When In-doped AlN (P63mc, 2.78% of Al sites substituted, 1.3×10²¹ cm⁻³) (periodic array of neutral dopants, at the undoped r2SCAN lattice, no spin-orbit coupling) is calculated with TASK on r²SCAN geometries (remark: the same calculation in HSE06 missed its lab check), the calculated change in the gap between the host-like VBM and CBM on doping is -0.340 eV. When an O atom (bonded to 2 Ga and 1 Zn; 3.07 Å from the defect) at an O vacancy holding two H (charge 0; as two H on metals; the missing O was bonded to 2 In, 1 Ga and 1 Zn; nearest metals In at 2.0 Å, In at 2.2 Å, Ga at 2.3 Å, Zn at 2.8 Å and Ga at 3.3 Å) in amorphous 3:1:2 indium-gallium-zinc oxide is calculated with HSE06 on r²SCAN geometries (remark: such values missed their lab check; a learned potential made the glass; includes a lasting rearrangement of the glass), the C_Q(¹⁷O) is 5.89 MHz. When the reaction SiH2Cl2* → SiHCl2* + H* on Ni-terminated δ-Ni2Si(100) (axes b < a < c) precovered with 2.9 PF3 per nm² (1.05 nm² cell) is calculated with optB88-vdW//rev-vdW-DF2 (remark: the same calculation in rev-vdW-DF2 missed its lab check on clean surfaces' barriers; the layer rearranges into a higher form than its reference, and a lower one may exist; it may split as it lands), the activation energy (E_a) relative to the adsorbed reactant state is 0.05 eV. We ran harmonic transition-state theory on RPBE//rev-vdW-DF2 on the reaction Al(N(CH3)2)* + H* → Al* + HN(CH3)2* on Al/Cu-terminated θ-CuAl2(101) (remark: the saddle is only one stage's, and another may be higher; DFT didn't follow the whole path) and found that its common logarithm of the rate constant of the forward reaction in s⁻¹ per site, at 200 °C and unit coverages is 2.2, its common logarithm of the rate constant of the forward reaction in s⁻¹ per site, at 300 °C and unit coverages is 4.3, its common logarithm of the rate constant of the forward reaction in s⁻¹ per site, at 400 °C and unit coverages is 5.8 and its log₁₀(k_−1/s⁻¹), reverse step, per site with θ = 1 for each reacting adsorbate, T = 300 °C is 5.3. When HNMe2 adsorbed on hydroxylated α-Al2O3(0001), with 5.1 terminal OH and 5.1 bridging OH per nm² (coverage 0.73 per nm², intact) is calculated with rev-vdW-DF2//r²SCAN+rVV10 (remark: not checked against measurements; at best metastable, as a reacted form is lower in r2SCAN+rVV10; a bond of the surface opens), the binding energy to the surface (negative if bound) is -1.23 eV. When H diffusion in bulk Ir is calculated with r²SCAN+rVV10 (remark: the same calculation in r2SCAN missed its lab check), the total activation energy for diffusion is 0.33 eV. When an O dangling bond (backed by three Hf) near the interface of amorphous HfO2 on monolayer MoS2 (1.4 Å into the amorphous HfO2 from interface 2, total charge 0, reaction: O-H + H′2 → O-H′ + HH′) is calculated with r²SCAN+rVV10 (remark: one path at one site in one model; not checked against measurements), the ΔE = E_final − E_initial is 0.00 eV. When an ordered monolayer of the carboxylic acid C13H23F3O2 (R-COOH → RCOO* + ½ H2, R = 12,12,12-trifluorododecyl) on bare (0001)-oriented cobalt surface (3.81 molecules per nm², 1 per cell) is calculated with BEEF-vdW on rev-vdW-DF2 geometries (remark: this kind of calculation missed its lab check; such changes were mostly too negative), the overlayer-induced change in work function ΔW is -0.39 eV. We ran HSE06 on the Si-O pair (Si(Zr)–O(i)) in monoclinic zirconium(IV) oxide (No. 14) (charge +1, spin 1/2, about C1 symmetry, nucleus: Zr with 7 O at 2.06 to 2.25 Å, 3.01 Å from the atom with the most spin) (remark: the isotropic part is numerically unsure by about 3 MHz; the isotropic part lacks core polarization) and found that its zirconium-91 principal hyperfine coupling (smallest in magnitude) is -4.48 MHz, its ⁹¹Zr hyperfine interaction tensor eigenvalue of second-largest magnitude is -4.86 MHz and its A(⁹¹Zr) principal value (largest in magnitude) is -11.0 MHz. We ran r²SCAN+rVV10 on one Pb atom on free-standing monolayer 1T-PtS2 with one S vacancy in the upper face (where it lands from below) (remark: this method missed its lab check) and found that its signed height from the midplane of the layer, positive above is -2.79 Å. When an Al interstitial defect (Al(i)) in α-quartz germanium(IV) oxide (in the lowest form on its migration path) is calculated with PBEsol (remark: not checked against measurements), the relaxation volume at charge +1, Fermi level at the top of the valence band is 27.6 Å^3 and the relaxation volume for q = +1, E_F at the CBM is 32.6 Å^3. We ran PBE0-D3(BJ)//ωB97X-D3(BJ) on the gas-phase dissociative electron attachment e⁻ + VO(OEt)3 → VO(OEt)2⁻ + OEt (remark: not checked against measurements; a structure keeps a stray imaginary mode) and found that its 0 K thermochemical limit for the reaction is 2.22 eV.